With HISS, we obtain for an O vacancy with added SH near the interface of amorphous SiO2 on amorphous InGaZnO4 (at a depth of 0.8 Å in amorphous InGaZnO4 from interface 1) (remark: one site in one model; a metastable level in HSE06; the passivant doesn't stay bonded at the defect; includes a wider rearrangement of the stack; an unsure charge correction; the same calculation in HSE06 missed its lab check) a +4/+3 trap level above the valence band edge of amorphous InGaZnO4 of 1.85 eV. With DFT-HSE06, we obtain for Ge on Ga's site next to Mn on Ga's site in wurtzite GaN in P63mc (charge 0, spin 5/2, about C1 symmetry, nucleus: Ga with 4 N at 1.90 to 1.96 Å, 3.18 Å from the atom with the most spin) (remark: the isotropic part lacks core polarization) a principal value of A(⁶⁹Ga) closest to zero of 7.93 MHz, a middle principal value of A(⁶⁹Ga) by magnitude of 8.78 MHz and a ⁶⁹Ga A-tensor eigenvalue of largest magnitude of 10.1 MHz. Calculations on one impact of a neutral 50 eV Ar atom on adsorbate-free Ru(0001) (perpendicular impact, aimed 0.77 Å laterally from a surface Ru at the very top and 1.30 Å from a deeper Ru 2.0 Å beneath the top, 0 K slab, at the instant of greatest force on the projectile) with r²SCAN molecular dynamics (remark: one trajectory, not a mean) yield a force felt by the impacting particle of 98.6 eV/Å, an internuclear distance between the projectile and the closest Ru atom of 1.39 angstrom, a depth of the projectile relative to the highest host atom (positive below, negative above) of -0.97 angstrom and a projectile kinetic energy of 15.73 eV. With r²SCAN molecular dynamics, we obtain for the recoil ejection of AlF from the surface of rearranged form of amorphous Al2O3 with F, then modified (O replaced by 2 F: 1.8 per nm²) (E_recoil = 13.15 eV applied to AlF as a whole, directed along the outward surface normal, 1 Al-O and 3 Al-F surface bonds, Al 1.46 Å below the topmost atom, 1.11 nm² cell, 0 K, single trajectory) (remark: a learned potential made the glass) an ejection angle from the surface normal as the AlF2 clears the surface of 25 degrees, an in-plane translational energy of AlF2 on leaving the surface of 0.30 eV, an internal kinetic energy E_kin,int of AlF2 on clearing the surface of 0.46 eV, a kinetic energy of the substrate when the AlF2 group clears the surface of 1.47 eV and a Δr_max of the slab atoms as the ejected AlF2 comes clear of 1.37 angstrom. With DFT-r2SCAN, we obtain for interstitial H near the interface of SiO2 on GaN(1-100) (1.3 Å into the GaN from interface 2, bonded to 1 N at charge +1, bonded to 3 Ga at charge -1) (remark: one site in one model; one charge is only metastable; the H stays a proton, with its electrons on the stack's own atoms; its depth differs with its charge; the same calculation in HSE06 missed its lab check) a thermodynamic charge transition level ε(0/-1) referenced to the GaN valence band maximum of 2.38 eV. With RPA@PBEsol//r²SCAN+rVV10, we obtain for the reaction H2O(g) → O(surface) + H2(g) on Ge(100)-(2×1) with singly H-capped dimer atoms and 12.5 O/nm² adsorbed (1.28 nm² supercell) (remark: r2SCAN+rVV10 missed its lab check on metals; a rebuilt layer, which a real surface needn't reach) an integral reaction energy at this coverage, averaged from zero coverage of -0.23 eV. With r²SCAN-D4//ωB97X-D3(BJ), we obtain for the gas-phase ion-pair formation e⁻ + Co(acac)(C4H6) → Co(C4H6)⁺ + acac⁻ + e⁻ (acac: acetylacetonato, ligand: butadiene) (remark: not checked against measurements) a thermochemical threshold at 0 K of 8.37 eV. Calculations on the aqueous etch step in which HF and H3O⁺ together break the Si-O bond of the Sn-silicate cluster SiF3-OSn(OH)3 (1 M pre-complexed etchant, +3 explicit H2O, associative route) with LC-ωPBE-D3(BJ)/SMD//B3LYP-D4 (remark: this method missed its lab check; the metal has fewer neighbors than in many solids, so may react far more easily than its film; the metal may hold too few waters; forms with a further bridge, which can be much lower, were left out) yield a Gibbs free energy barrier at 25 °C (largest rise from the reactants or any preceding minimum) of 35.0 kJ mol⁻¹ and a log₁₀(k_TST/s⁻¹) per bond (25 °C, [preassociated etchant] = 1 M) of 6.7. With PBEsol ΔSCF on r²SCAN+rVV10 geometries, we obtain for an F atom (bonded to W, and to Ta of the surface; F-W 2.02 Å, F-surface Ta 2.33 Å) of intact adsorbed WF6 on clean cubic TaN(100) in a distorted geometry (coverage 0.65 × 10¹⁴ cm⁻²) (remark: its lab check passed, but had no case like this; the thin slab distorts; the surface is metastable, as it has a lower form; a lower magnetic state wasn't used; the slab is probably too thin, so it may be 0.4 eV off; a bond of the surface opens) a F 1s binding energy (referenced to the Fermi level, calibrated to one measured line) of 684.39 eV. Calculations on the As-vacancy pair (As_Si–Vac_Si) in 4H-SiC (one Si(h) and one Si(k) site, total magnetic moment 3 μB in charge state 0 and 2 μB in charge state -1, metastable configuration for charge -1) with DFT-HSE06 (remark: the same atoms are lower as another defect; the spin is unsure; such barriers missed their lab check, and real ones can be far lower) yield a classical barrier to electron trapping by the defect in charge state 0, from configuration-coordinate curves of 1.49 eV, an electron capture barrier from Marcus theory (initial charge state 0) of 0.76 eV, a classical barrier for hole capture at charge state -1 (configuration-coordinate diagram) of 2.21 eV and a non-radiative hole-capture barrier by Marcus theory, starting from charge state -1 of 2.20 eV. Calculations on an ordered monolayer of C6H6O (R-OH → RO* + H*, R = phenyl, H* on a surface anion) on adsorbate-free rutile-type GeO2(110) (Γ = 3.74 molecules nm⁻², 2/cell) with rev-vdW-DF2 (remark: sensitive to the slab's thickness) yield an average number of molecule–surface bonds of 1 per molecule and a mean bond length between adsorbate O and surface Ge of 1.92 angstrom. Calculations on the water-solvated [Ba(H2SiO4)(H2O)8] complex (distorted capped square antiprismatic, singlet, ligand bound by 1 O, protonated at O ×2; ligand, in any protonation state: silicate) with B3LYP-D4/C-PCM with no outer waters yield a maximum harmonic frequency ω_max of 3851 cm-1. Calculations on an N atom (bonded to 2 C and Zr; one of 2 alike) of intact adsorbed ZrCp(NMe2)3 on a-Si3N4 with 4.3 NH2/nm² and 4.3 NH/nm² (coverage 0.86 × 10¹⁴ cm⁻²) with PBEsol ΔSCF on r²SCAN+rVV10 geometries (remark: not checked against measurements; one small patch, and a learned potential made the glass; the surface is metastable, as it has a lower form; partly dissociated, with a bond stretched by over 18%; a bond of the surface opens) yield a N 1s chemical shift relative to N bonded to 2 C and Zr in gaseous cyclopentadienyltris(dimethylamido)zirconium, averaged over 3 such atoms of -0.50 eV. Calculations on Pt/ML-MoS2 (single adatom) at 1.5% biaxial tension with DFT-PBEsol (remark: the same calculation in r2SCAN+rVV10 missed its lab check on metal adatoms) yield an adatom binding energy relative to the free atom (negative = bound) of -3.715 eV. With HSE06 on r²SCAN geometries, we obtain for an O atom (bonded to 2 In and 2 Zn; 3.94 Å from the defect) at an O vacancy holding two H (charge +2; as one H on metal and a hydroxyl; the missing O was bonded to 2 In, 1 Ga and 1 Zn; nearest metals In at 2.2 Å, Zn at 2.2 Å, In at 2.3 Å, Ga at 2.3 Å and In at 3.4 Å) in amorphous 5:1:3 indium-gallium-zinc oxide (remark: such values missed their lab check; a learned potential made the glass) a ¹⁷O quadrupolar coupling constant C_Q of -2.22 MHz. With rev-vdW-DF2, we obtain for CH3 adsorbed on Al/Sc-terminated Al3Sc(111) precovered with 2.5 Me-amd per nm² (2.03 nm² cell, Me-amd: N,N'-dimethylacetamidinate) (remark: this method missed its lab check on clean surfaces) an adsorption energy (negative values indicate binding) of -1.99 eV. With DD-PBE0 on HSE06 geometries, we obtain for Al on Hf's site next to Sn on Hf's site in monoclinic HfO2 in P21/c (charge 0, spin 1/2, about C1 symmetry, nucleus: O with 1 Al at 1.93 Å and 2 Hf at 2.02 to 2.04 Å, 2.63 Å from the atom with the most spin) (remark: a lower, rearranged state exists) a Fermi contact hyperfine coupling a_iso of ¹⁷O of -3.22 MHz, a ¹⁷O anisotropic HFCC A_aniso (A∥ = A_iso + 2A_aniso) of -5.39 MHz, an eQV_zz/h at the ¹⁷O nucleus of -0.57 MHz and an integrated spin magnetization in the atom's Voronoi volume of 0.028 electrons. With r²SCAN+rVV10, we obtain for a C atom (in C8H19N2Ta; bonded to 2 H, N and C; C-N 1.46 Å, C-C 1.52 Å) of the adsorbed product of the step O-H* + O-Ta(NtBu)(NEt2)2* → (O)2Ta(NtBu)(NEt2)* + HNEt2 (earlier: Ta(NtBu)(NEt2)3 binds at O-H and loses NEt2 as HNEt2) on Ta2O5 (amorphous, 4.7 surface OH per nm²) (coverage 0.79 × 10¹⁴ cm⁻²) (remark: one small patch, and a learned potential made the glass; the surface is metastable, as it has a lower form; the product may have lower forms) a shortest C–H bond of 1.09 angstrom, a largest bond length d(C–H) of 1.10 angstrom and a vertical position with respect to the top non-H surface atom prior to adsorption of 1.1 angstrom. With r²SCAN+rVV10//rev-vdW-DF2, we obtain for the rearrangement of Hf(NH3)Br2* into Hf(HBr)(NH2)Br* on the Hf/N termination of HfN(100) (remark: this method puts whole depositions too far uphill) a reaction energy for separately adsorbed reactants and products of 1.60 eV. Calculations on the Ge-S pair (Ge_Si–S_Si) in Si (charge +1, spin 1/2, about C3v symmetry, nucleus: Si with 3 Si at 2.35 Å and 1 Ge at 2.36 Å, 2.36 Å from the atom with the most spin, mean of 3 alike) with DD-PBE0 on HSE06 geometries yield an integrated spin magnetization in the atom's Voronoi volume of 0.019 electrons. With r²SCAN+rVV10//rev-vdW-DF2, we obtain for CH3CH2CH2C on Ir(100) (remark: the same calculation in rev-vdW-DF2 missed its lab check) a formation energy ΔEf with respect to gaseous CH4 and H2 of 1.84 eV. Calculations on the loss of one H atom from adsorbed Mo(CH2CHCH2)4 to the Mo(110) surface, leaving Mo(CH2CHCH2)3(CH2CHCH)* and H*, at an oxygen precoverage of 11.4 atoms per nm² (supercell area of 1.75 nm²) with harmonic transition-state theory on r²SCAN+rVV10//rev-vdW-DF2 (remark: the same calculation in rev-vdW-DF2 missed its lab check on clean surfaces' barriers; the layer has a lower arrangement that the search missed; the layer rearranges into a higher form than its reference, and a lower one may exist; a lower path may have been missed; may be too fast, as any rise to the separated fragments isn't counted) yield a 200 °C forward rate constant, log10(k/s⁻¹) of 0.5, a 300 °C forward rate constant, log10(k/s⁻¹) of 2.8, a 400 °C forward rate constant, log10(k/s⁻¹) of 4.3 and a log10 γ (reaction probability per gas-phase collision with the surface, no blocking by the layer, 300 °C) of -3.0. Calculations on interstitial H near the interface of HfO2 on Si(001) (7.9 Å into the Si from interface 2, the lower (001) face of Si against HfO2, bonded to 2 Si at charge +1, bonded to 1 Si at charge -1) with TASK (remark: one site in one model; a metastable level in HSE06; the same calculation in HSE06 missed its lab check) yield a defect level (+1/0) above EV of silicon of 0.64 eV. Calculations on an O atom (bonded to 2 Ga and 1 Zn; 2.98 Å from the defect) at two interstitial H from a split H2 (charge 0; as one H on metal and a hydroxyl; the metals nearest to either H are In at 1.7 Å, Zn at 2.5 Å, Ga at 2.6 Å, In at 2.6 Å and Ga at 3.0 Å) in amorphous In-Ga-Zn oxide (In:Ga:Zn = 2:1:1) with LAK on r²SCAN geometries (remark: such values missed their lab check; a learned potential made the glass; the structure isn't a minimum in HSE06) yield a ¹⁷O quadrupolar coupling constant C_Q of 4.00 MHz. Calculations on the reaction Pt(CH3)2(CO)2* → Pt(CH2)(CH3)(CO)2* + H* on Si-terminated PtSi(011) (axes b < a < c) precovered with 3.8 CH3 per nm² (supercell area of 1.58 nm²) with optB88-vdW//rev-vdW-DF2 (remark: the same calculation in rev-vdW-DF2 missed its lab check on clean surfaces' barriers) yield an intrinsic activation energy of the surface step, from the adsorbed reactant of 1.48 eV, an apparent activation energy relative to the gas-phase reactant of 0.09 eV and a transition-state energy relative to that on the clean surface, both referenced to the gas phase of 0.77 eV. With a mean-field microkinetic model on RPBE//rev-vdW-DF2 (worse than guessing on published processes), we obtain for thermal ALD Mo2N from MoO2Br2 + H2 + NH3 (in that order) on Mo/N-terminated β-Mo2N(001) (doses: 10 Pa for 2 s then 100 Pa for 10 s then 100 Pa for 10 s, with 5 s purges) (remark: this model missed its lab check; the model lacks some of a nitride's states, so a lack of growth may be false; saturation is unsure, as dense layers rebuild the surface; no growth of Mo2N; that may be false, as this functional puts deposition too far uphill) a net GPC (Mo, 400 °C) of 0.14 atoms/nm² and a net GPC (N, 400 °C) of 0.14 atoms/nm². With harmonic transition-state theory on r²SCAN+rVV10//rev-vdW-DF2, we obtain for the reaction SiH3Cl* → SiH2Cl* + H* on Si-terminated NbSi2(10-12) precovered with 6.5 Br per nm² (1.53 nm² cell) (remark: the same calculation in rev-vdW-DF2 missed its lab check on clean surfaces' barriers; the surface itself rearranges; the layer rearranges into a higher form than its reference, and a lower one may exist; getting through the layer probably has a higher barrier) a 200 °C forward rate constant, log10(k/s⁻¹) of 2.5, a 300 °C forward rate constant, log10(k/s⁻¹) of 4.0, a 400 °C forward rate constant, log10(k/s⁻¹) of 5.0, a log10 of the reverse reaction rate per site in s⁻¹ at unit coverages and 300 °C of 5.7 and a log10 γ (reaction probability per gas-phase collision with the surface, no blocking by the layer, 300 °C) of -9.0. Calculations on a Si atom (bonded to 3 H and N, and to N of the surface) of intact adsorbed SiH3(NMe2) on pristine AlN(10-10) (coverage 1.08 × 10¹⁴ cm⁻²) with HSE06 ΔSCF on r²SCAN+rVV10 geometries (remark: its lab check passed, but had no case like this; at best metastable, as a reacted form is lower) yield a BE(Si 2p3/2) relative to E_vac of the surface prior to adsorption (single-line experimental calibration) of 106.21 eV. With rev-vdW-DF2, we obtain for splitting of chemisorbed SiClI into adsorbed SiI and a chlorine adatom on Si-terminated Mo5Si3(110) a r(Cl···Si) of the scissile bond in the transition structure of 3.01 angstrom, an imaginary frequency of the transition state (magnitude, rigid slab) of 79 cm-1, a total net Bader charge of the adsorbed species in the TS geometry of -0.68 e and a ZPE(TS) − ZPE(reactant state) of -0.01 eV. Calculations on monoclinic (P21/c) Hf0.25Zr0.75O2 with Mg on 3.12% of the cation sites and compensating vacancies on 1.56% of the O sites (stress-free, one quasi-random Zr24Hf7MgO63 cell) with r²SCAN+rVV10 yield a monoclinic β angle of 99.3 degrees and a volume/cation of 34.84 Å3. Calculations on the aqueous In(OH)2(H2O)-PH2 + OH⁻ reaction (In–P cleavage, InP cluster model) (1 further explicit water, etchant at 1 mol/L, a second alternative to the lowest path found, hydrolysis) with LC-ωPBE-D3(BJ)/SMD//B3LYP-D4 (remark: this method missed its lab check; the metal has fewer neighbors than in many solids, so may react far more easily than its film; the metal may hold too few waters; with so few waters the barrier may be far off; ωB97M-V's barriers on metals are below measured ones) yield a Gibbs free energy barrier at 25 °C (largest rise from the reactants or any preceding minimum) of 108.7 kJ mol⁻¹. With DD-r²SCAN, we obtain for Zr-site Sb in monoclinic ZrO2 (net spin moment: 1 μB for charge 0, 0 μB for charge -1) (remark: one charge is never the lowest (negative U); such values missed their lab check) a reorganisation energy λ for q = 0, starting at the q = -1 equilibrium geometry of 1.18 eV, a S (q = 0, from the q = -1 geometry) of 26, an accepting-mode phonon energy ħΩ for charge state 0, along the 0/-1 configuration coordinate of 40 meV, a reorganisation energy λ for q = -1, starting at the q = 0 equilibrium geometry of 1.25 eV, a S (q = -1, from the q = 0 geometry) of 30 and an accepting-mode phonon energy ħΩ for charge state -1, along the 0/-1 configuration coordinate of 37 meV.